| Formula | Theory | Remark | Result |
|---|---|---|---|
| the gas-phase reaction CH3Cl → CH2Cl + H | a collision-limit estimate on CCSD(T)//PBE0-D3(BJ) | not checked against measurements | log10(k∞,max/s⁻¹) at 200 °C -28.5; log10(k∞,max/s⁻¹) at 300 °C -20.4; log10(k∞,max/s⁻¹) at 400 °C -14.7 |
| F adatom on Si-terminated tetragonal WSi$_2$(112) | r2SCAN+rVV10//rev-vdW-DF2 | the same calculation in rev-vdW-DF2 missed its lab check | adsorption energy E$_{ads}$ (negative = bound) -5.61 eV; formation energy w.r.t. HF(g) + H$_2$(g) -1.94 eV |